DFT results

imidazole adsorbed on amorphous SiO2 with 4.1 F per nm², undissociated, 0.69 molecules/nm² by r²SCAN+rVV10 (remark: distant slab atoms move, so it may depend on the cell's size; one small patch, and a learned potential made the glass; the surface is metastable, as it has a lower form) -> Bader charge on the adsorbate (net, positive for electron loss) 0.07 e, VL shift upon adsorption -0.56 eV